DFT results

DFT-r2SCAN predicts that an O atom (bonded to 1 In and 2 Zn; to 2 In and 2 Zn without the defect; 2.67 Å from the defect) at interstitial H (charge -1; as H on metal; nearest metals Zn at 1.8 Å, In at 1.8 Å, In at 2.6 Å, In at 3.2 Å and Ga at 3.3 Å) in amorphous InGaZnO4 (remark: not checked against measurements; a learned potential made the glass; usually not the lowest form at this charge; includes a lasting rearrangement of the glass; without the cell's charged background, about 0.2 eV higher per unit of positive charge; with the core hole its sign may differ) has an initial-state oxygen 1s core-electron binding energy minus its mean value in the film without defects of -0.39 eV and a change in the atom's initial-state O 1s binding energy on introducing the defect of -0.51 eV.